Crystal & Space group & Case & Functional & Remark & Result & experiment \\
\hline
MgCu2O3 & Pmmn & Fe substituting for Cu, 12.5% Fe & AM05 & - & density of states within about 0.4 eV of the Fermi level 0.421 states/eV per atom; spin polarisation near the Fermi level -23.36 %; net spin moment of the cell 3.121 μB; largest spin moment on one atom 2.924 μB & - \\
Al₂Ga₂InAs₅ & Cm, #8 & - & MACE-MPA-0 (machine-learned potential) & - & volume 25 Å³ per atom & - \\
GeSi₂N₄ & P2₁/m, #11 & substitutional C impurity at the N site (CN) (site 1 of 4), with 12.5% carbon & HSE06 & doubtful & net spin moment of the cell 0.200 μB; largest spin moment on one atom 0.095 μB & - \\
Sr2SnBiP2 & P4mm & - & r2SCAN & - & bulk modulus 45 GPa & - \\
Na3LiNb4O12 & R3 & - & SevenNet-l3i5 (machine-learned potential) & - & volume 13 Å³ per atom & - \\
2H-CuScO₂(112̄0) & P6₃/mmc, #194 & thickness t = 8.1 Å & HSE06 & - & electron affinity 1.5 eV & - \\
NbTaY₂O₈ & C2, #5 & - & r²SCAN+D3(BJ)-ATM & - & mean electron mass 3.15 electron masses & - \\
boron nitride & P6̄m2, #187 & atomically thin sheet, thickness 1 layer & LDA & - & electron affinity 1.5 eV & BN (cubic, F-43m): electron affinity -0.3 eV \\
Zn₆P₃I₂Br & P31m, #157 & - & LDA & - & computed band gap 0.6 eV & - \\
AlGaInSb₃(112̄0) & P3m1, #156 & thickness t = 6.6 Å & HSE06 & - & electron affinity 4.5 eV & - \\
ZnMgO₂ & Cm, #8 & - & PBE0@PBE & - & computed widest gap near the Fermi level 4.596 eV; computed gap between filled and empty levels 4.596 eV & Mg0.5Zn0.5O (alloy): band gap 4.5 eV (film, metastable solid solution) \\
CuPt-ordered GaInP₂(112̄0) & R3m, #160 & thickness t = 4.0 Å & PBEsol+D3(BJ) & - & electron affinity 3.7 eV & - \\
GdRbS₂(112̄0) & R3̄m, #166 & thickness t = 8.1 Å & PBEsol & - & electron affinity 2.7 eV & - \\
1T-nickel ditelluride & P3̄m1, #164 & - & PBEsol & - & lattice constant a 3.828 Å; lattice constant c 5.148 Å; density 7.979 g/cm³; mean distance to the nearest neighbour 2.564 Å; shortest distance between two atoms 2.564 Å & a = 3.843, c = 5.265 Å (melonite), density 7.35 g/cm³ (melonite, average value) \\
CoLiAs(001) & P4/nmm, #129 & thickness t = 6.1 Å & PBEsol & - & surface energy 0.4 J/m² & - \\
germanium carbide & P6₃/mmc, #194 & atomically thin sheet, thickness 1 layer & HSE06@PBE & - & ionization potential 5.2 eV & - \\